Simulation summary

revTPSS gives a neutral C-on-Mo antisite in MoSiC2 in R3m (28-atom cell) (remark: doubtful: the average over energy may be far from the value at the Fermi level itself, and can even change the other way) a density of states within about 0.4 eV of the Fermi level of 0.417 states/eV per atom.
PBEsol gives a (010)-oriented surface of Cu2NiO3 in Pmmn (18.7 Å slab) (remark: not the ground state) a surface energy of 1.03 J/m2.
r2SCAN gives a (100)-oriented surface of Ba2MgAsSb in Cmc21 (4.7 Å slab) a surface energy of 0.54 J/m2.
HSE06 predicts that V substituting for Si (site 1 of 2) in two-layer pseudowollastonite (CaSiO3) in C2/c (1 in 6) has a theoretical widest gap near the Fermi level of 3.897 eV, a theoretical gap between filled and empty levels of 3.897 eV, a net spin moment of the cell of 1 μB and a largest spin moment on one atom of 0.773 μB.
PET-MAD-S 1.6 (machine-learned potential) predicts that In3Ga2P5 in Imm2 has a formation energy of -0.42 eV/atom.
r²SCAN+SOC gives Sn substituting for Al in LaAg3Al in I4mm (1 in 5) a density of states within about 0.4 eV of the Fermi level of 0.601 states/eV per atom.
HISS gives a (010)-oriented surface of Zn3SSe2 in Cc (11.8 Å slab) a theoretical band gap of 3.36 eV.
HSE06 predicts that N substituting for O (N(O)) (site 2 of 2) in Y3VO6 in R-3 (1 out of 24) (remark: doubtful) has a theoretical widest gap near the Fermi level of 3.004 eV.
PBEsol predicts that a (111) surface slab of Ti6Al2C (thickness ≈ 14 Å, indices referred to the ordered cell, In substituted for the outermost Al) has a mean distance to the nearest neighbour of 2.243 Å, a height between the outermost atoms of 12.49 Å and a distance from a replaced site to the nearest atom of the rest of the film of 2.910 Å.
r2SCAN predicts that a neutral B antisite on the Be site (B(Be)) in BaBe2ZnB2O6F2 in P-3 (42-atom supercell, elemental reference states) has a formation energy of 4.92 eV.
HSE06 predicts that a (100)-oriented surface of Cu2AlBSe4 in I-4 (5.4 Å slab) (remark: doubtful: the cells may differ in a second way, such as a distortion that only some of them made, so their differences needn't come from the stated change) has a theoretical smallest direct gap of 2.110 eV.
r2SCAN gives W2Pt4Ni3 in C2/m a density of states within about 0.2 eV of the Fermi level of 0.444 states/eV per atom.
r2SCAN gives IrNi3 in P4/mmm a lattice constant a of 2.589 Å, a lattice constant c of 6.970 Å, a density of 13.09 g/cm³, a mean distance to the nearest neighbour of 2.499 Å and a shortest distance between two atoms of 2.470 Å.
PET-OMat-S (machine-learned potential) gives Cd8SeTe7 in R3m a formation energy of -0.48 eV/atom.
optB88-vdW predicts that a (001)-oriented surface of η-AuSn4 in Ccce (9.8 Å slab) (remark: doubtful) has a density of states within about 0.2 eV of the Fermi level of 0.427 states/eV per atom.
HSE06 gives Ge substituting for Ga in TaCuGa2 in P4/mmm (1 in 16) a density of states within about 0.4 eV of the Fermi level of 0.197 states/eV per atom.